Task: estimate the r²SCAN+SOC result for electrons in CaGaSbO$_{5}$ (#15).
Answer: Seebeck coefficient at 300 K and a carrier concentration of 1e+18 cm⁻³ -362 μV/K, Seebeck coefficient at 300 K and a carrier concentration of 1e+19 cm⁻³ -176 μV/K and Seebeck coefficient at 300 K and a carrier concentration of 1e+20 cm⁻³ -51 μV/K

Q: What does r²SCAN+SOC give for holes in Ag$_{2}$BiO$_{3}$ (#34) (remark: The undoped crystal's own electrons and holes change the coefficient by 10 μV/K or more up to 10¹⁹ per cm³ at 900 K, and the second set's often at heavier doping and lower temperature too. Those values hang on the gap, and on giving electrons and holes the same relaxation time. r2SCAN usually makes a gap too narrow. HSE06 gives these bands a gap of 1.50 eV)?
A: The Seebeck coefficient at 900 K and a carrier concentration of 1e+18 cm⁻³ is 367 μV/K, the Seebeck coefficient at 900 K and a carrier concentration of 1e+19 cm⁻³ is 496 μV/K, the Seebeck coefficient at 900 K and a carrier concentration of 1e+20 cm⁻³ is 320 μV/K and the Seebeck coefficient at 900 K and a carrier concentration of 1e+21 cm⁻³ is 152 μV/K.

Q: What does r²SCAN+SOC give for holes in K$_{3}$Ta(O$_{2}$)$_{4}$ (potassium tetraperoxotantalate) (#121) (remark: The holes are so heavy that they may hop rather than move in bands, which the calculation assumes)?
A: The maximum power factor divided by relaxation time at 300 K is 11 ×10¹⁰ W/(m K² s), the maximum power factor divided by relaxation time at 600 K is 12 ×10¹⁰ W/(m K² s) and the maximum power factor divided by relaxation time at 900 K is 11 ×10¹⁰ W/(m K² s).

Task: estimate the r²SCAN result for LaNi2P2 (I4/mmm).
Answer: electron-phonon coupling parameter λ$_{ep}$ 0.74, proportion of the total e-ph coupling strength λ carried by the three lowest-lying branches 44 %, superconducting critical temperature T$_{c}$ 4.6 K, superconducting Tc from anisotropic theory 5.2 K, T$_{c}$^McMillan 5.1 K and Allen–Dynes T$_{c}$ 5.3 K